Calculated properties

Task: estimate the a learned potential, harmonic, on a structure that the potential relaxed and DFT didn't result for Ba$_3$Nb$_{32}$VO$_{56}$ in No. 6 (element: V).
Answer: lowest Γ-point optical phonon frequency from a machine-learned potential (negative if imaginary) 87 cm-1, maximum phonon frequency at Γ from a machine-learned interatomic potential (no NAC) 773 cm-1, minimum phonon frequency over cell-doubling q-points with a machine-learned interatomic potential (negative values denote imaginary frequencies) 57 cm-1, largest imaginary phonon frequency from a machine-learning potential (given as negative, 0 if none) 0 cm-1, highest phonon wavenumber calculated with a machine-learning force field 775 cm-1 and average phonon frequency from a machine-learning interatomic potential 363 cm-1

Q: What does a learned potential, harmonic, on a structure that the potential relaxed and DFT didn't give for Sr7Mg4Cd13As16 in P-3m1 (element: Cd)?
A: The lowest Γ-point optical phonon frequency from a machine-learned potential (negative if imaginary) is 4 cm-1, the maximum phonon frequency at Γ from a machine-learned interatomic potential (no NAC) is 268 cm-1, the minimum phonon frequency over cell-doubling q-points with a machine-learned interatomic potential (negative values denote imaginary frequencies) is 7 cm-1, the largest imaginary phonon frequency from a machine-learning potential (given as negative, 0 if none) is 0 cm-1, the highest phonon wavenumber calculated with a machine-learning force field is 271 cm-1 and the average phonon frequency from a machine-learning interatomic potential is 133 cm-1.

Q: What does a learned potential, harmonic, on a structure that the potential relaxed and DFT didn't give for lanthanum borate in No. 62?
A: The lowest Γ-point optical phonon frequency from a machine-learned potential (negative if imaginary) is 109 cm-1, the maximum phonon frequency at Γ from a machine-learned interatomic potential (no NAC) is 1398 cm-1, the minimum phonon frequency over cell-doubling q-points with a machine-learned interatomic potential (negative values denote imaginary frequencies) is 69 cm-1, the largest imaginary phonon frequency from a machine-learning potential (given as negative, 0 if none) is 0 cm-1, the highest phonon wavenumber calculated with a machine-learning force field is 1405 cm-1 and the average phonon frequency from a machine-learning interatomic potential is 497 cm-1.

Task: estimate the a learned potential, harmonic, on a structure that the potential relaxed and DFT didn't result for Zr$_3$Co$_{39}$Ga$_{38}$ in No. 83.
Answer: lowest Γ-point optical phonon frequency from a machine-learned potential (negative if imaginary) 48 cm-1, maximum phonon frequency at Γ from a machine-learned interatomic potential (no NAC) 295 cm-1, minimum phonon frequency over cell-doubling q-points with a machine-learned interatomic potential (negative values denote imaginary frequencies) 24 cm-1, largest imaginary phonon frequency from a machine-learning potential (given as negative, 0 if none) 0 cm-1, highest phonon wavenumber calculated with a machine-learning force field 299 cm-1 and average phonon frequency from a machine-learning interatomic potential 183 cm-1

Q: What does a learned potential, harmonic, on a structure that the potential relaxed and DFT didn't give for LaNd$_2$InO$_6$ in No. 14?
A: The lowest Γ-point optical phonon frequency from a machine-learned potential (negative if imaginary) is 59 cm-1, the maximum phonon frequency at Γ from a machine-learned interatomic potential (no NAC) is 613 cm-1, the minimum phonon frequency over cell-doubling q-points with a machine-learned interatomic potential (negative values denote imaginary frequencies) is -36 cm-1, the largest imaginary phonon frequency from a machine-learning potential (given as negative, 0 if none) is -36 cm-1 and the highest phonon wavenumber calculated with a machine-learning force field is 625 cm-1.

Q: What does a learned potential, harmonic, on a structure that the potential relaxed and DFT didn't give for Na$_5$WSbSe$_8$ in No. 5 (element: Na)?
A: The lowest Γ-point optical phonon frequency from a machine-learned potential (negative if imaginary) is 28 cm-1, the maximum phonon frequency at Γ from a machine-learned interatomic potential (no NAC) is 317 cm-1, the minimum phonon frequency over cell-doubling q-points with a machine-learned interatomic potential (negative values denote imaginary frequencies) is 17 cm-1, the largest imaginary phonon frequency from a machine-learning potential (given as negative, 0 if none) is 0 cm-1, the highest phonon wavenumber calculated with a machine-learning force field is 319 cm-1 and the average phonon frequency from a machine-learning interatomic potential is 131 cm-1.

Q: What does a learned potential, harmonic, on a structure that the potential relaxed and DFT didn't give for Sr7Mg5Cd12As16 in C2/m (element: Mg)?
A: The lowest Γ-point optical phonon frequency from a machine-learned potential (negative if imaginary) is 36 cm-1, the maximum phonon frequency at Γ from a machine-learned interatomic potential (no NAC) is 275 cm-1, the minimum phonon frequency over cell-doubling q-points with a machine-learned interatomic potential (negative values denote imaginary frequencies) is 24 cm-1, the largest imaginary phonon frequency from a machine-learning potential (given as negative, 0 if none) is 0 cm-1, the highest phonon wavenumber calculated with a machine-learning force field is 280 cm-1 and the average phonon frequency from a machine-learning interatomic potential is 135 cm-1.

Task: estimate the a learned potential, harmonic, on a structure that the potential relaxed and DFT didn't result for Co$_{21}$Cu$_6$Al$_{25}$Ge$_2$ in No. 166.
Answer: lowest Γ-point optical phonon frequency from a machine-learned potential (negative if imaginary) 93 cm-1, maximum phonon frequency at Γ from a machine-learned interatomic potential (no NAC) 365 cm-1, minimum phonon frequency over cell-doubling q-points with a machine-learned interatomic potential (negative values denote imaginary frequencies) 43 cm-1, largest imaginary phonon frequency from a machine-learning potential (given as negative, 0 if none) 0 cm-1, highest phonon wavenumber calculated with a machine-learning force field 375 cm-1 and average phonon frequency from a machine-learning interatomic potential 244 cm-1

Task: estimate the a learned potential, harmonic, on a structure that the potential relaxed and DFT didn't result for Sc6V24C25 in C2/m.
Answer: lowest Γ-point optical phonon frequency from a machine-learned potential (negative if imaginary) 164 cm-1, maximum phonon frequency at Γ from a machine-learned interatomic potential (no NAC) 793 cm-1, minimum phonon frequency over cell-doubling q-points with a machine-learned interatomic potential (negative values denote imaginary frequencies) 91 cm-1, largest imaginary phonon frequency from a machine-learning potential (given as negative, 0 if none) 0 cm-1, highest phonon wavenumber calculated with a machine-learning force field 793 cm-1 and average phonon frequency from a machine-learning interatomic potential 445 cm-1

Task: estimate the a learned potential, harmonic, on a structure that the potential relaxed and DFT didn't result for Cu$_{15}$BeB$_{16}$PSe$_{31}$ in No. 1.
Answer: lowest Γ-point optical phonon frequency from a machine-learned potential (negative if imaginary) 73 cm-1, maximum phonon frequency at Γ from a machine-learned interatomic potential (no NAC) 711 cm-1, minimum phonon frequency over cell-doubling q-points with a machine-learned interatomic potential (negative values denote imaginary frequencies) 50 cm-1, largest imaginary phonon frequency from a machine-learning potential (given as negative, 0 if none) 0 cm-1, highest phonon wavenumber calculated with a machine-learning force field 712 cm-1 and average phonon frequency from a machine-learning interatomic potential 281 cm-1

Q: What does a learned potential, harmonic, on a structure that the potential relaxed and DFT didn't give for GdIn$_{17}$GeSe$_8$S$_9$ in No. 160?
A: The lowest Γ-point optical phonon frequency from a machine-learned potential (negative if imaginary) is 18 cm-1, the maximum phonon frequency at Γ from a machine-learned interatomic potential (no NAC) is 358 cm-1, the minimum phonon frequency over cell-doubling q-points with a machine-learned interatomic potential (negative values denote imaginary frequencies) is -13 cm-1, the largest imaginary phonon frequency from a machine-learning potential (given as negative, 0 if none) is -13 cm-1 and the highest phonon wavenumber calculated with a machine-learning force field is 381 cm-1.

Task: estimate the a learned potential, harmonic, on a structure that the potential relaxed and DFT didn't result for SrCaO$_3$ in No. 129.
Answer: lowest Γ-point optical phonon frequency from a machine-learned potential (negative if imaginary) 74 cm-1, maximum phonon frequency at Γ from a machine-learned interatomic potential (no NAC) 940 cm-1, minimum phonon frequency over cell-doubling q-points with a machine-learned interatomic potential (negative values denote imaginary frequencies) 45 cm-1, largest imaginary phonon frequency from a machine-learning potential (given as negative, 0 if none) 0 cm-1, highest phonon wavenumber calculated with a machine-learning force field 940 cm-1 and average phonon frequency from a machine-learning interatomic potential 288 cm-1